First-principles data

Formula; Space group; Functional; Result
MnPt2; Cmcm; DFT (r2SCAN); "plasma frequency 3.94 eV; rms Fermi velocity 3.63 ×10⁵ m/s; resistivity times mean free path 13.9 ×10⁻¹⁶ Ω m²; lowest plasma frequency 3.21 eV; highest plasma frequency 4.27 eV; resistivity times mean free path along best axis 11.7 ×10⁻¹⁶ Ω m²"
GdCo2Si2; I4/mmm; DFT (r2SCAN); "interband ε2 (3 eV) 11; interband ε2 (5 eV) 7.2"
CuZn5; Pmma; DFT (r2SCAN); "width of hyperbolic range 0.00 eV; mean interband ε2 from 800 to 2500 nm 17"
CoZr2; I4/mcm; DFT (r2SCAN); "elastic constant (C11) 154 GPa; elastic constant (C12) 138 GPa; elastic constant (C13) 59.6 GPa; elastic constant (C33) 164 GPa; elastic constant (C44) 33.1 GPa; elastic constant (C66) 35.3 GPa"
Y3ZnS2; Immm; DFT (r2SCAN); "plasma frequency 3.20 eV; rms Fermi velocity 4.49 ×10⁵ m/s; resistivity times mean free path 22.7 ×10⁻¹⁶ Ω m²; lowest plasma frequency 2.98 eV; highest plasma frequency 3.48 eV; resistivity times mean free path along best axis 19.8 ×10⁻¹⁶ Ω m²"
HfRuIrIn; F-43m; DFT (r2SCAN); "absorption of a small sphere in water (400 to 700 nm) 10 μm²/μm³; absorption of a small sphere in water (700 to 1350 nm) 2.9 μm²/μm³"
V3Rh2Ir; Ima2; DFT (r2SCAN); site moments (Ir) -0.04 μB
Rb2SnH4; P21/m; DFT (r2SCAN); "electrons per atom (filled shells, H 1s) 1.3; band centre from the valence band top (filled shells, H 1s) -2.55 eV"
K2Y2US6; C2/m; r2SCAN+rVV10; volume 28.0 Å³ per atom
GdO4Rb2Tm; P-3m1; DFT (r2SCAN); distance to the next valence band of its spin 0.01 eV
B4Co4TaY; P4/mmm; DFT (r2SCAN); "permittivity at 633 nm (ε1) 2.6; permittivity at 633 nm (ε2) 21"
Na3AlBi2; Ibam; r2SCAN+rVV10; "electron mass (along a) 0.41 m_e; electron mass (along b) 0.52 m_e; electron mass (along c) 0.76 m_e"
O6SbTaTi; P-1; r2SCAN with spin–orbit coupling; "valence spin splitting 0.00 meV; valence spin splitting coefficient α 0.00 eV Å; conduction spin splitting 0.00 meV; conduction spin splitting coefficient α 0.00 eV Å"
AgAuY; Cmcm; DFT (r2SCAN); "shear modulus 33.6 GPa; Young's modulus 90.1 GPa; Poisson ratio 0.34; density 10.4 g/cm³; hydrostatic bulk modulus 92.5 GPa; universal anisotropy index 1.2"
Al3Ru2Zn; P4/mmm; DFT (r2SCAN); "interband ε2 (0.5 eV) 21; interband ε2 (0.75 eV) 16; interband ε2 (1 eV) 17; interband ε2 (1.25 eV) 20; interband ε2 (1.5 eV) 17; interband ε2 (2 eV) 20"
BeBr4InNa; P21/m; r2SCAN+rVV10; distance to the next valence band 0.00 eV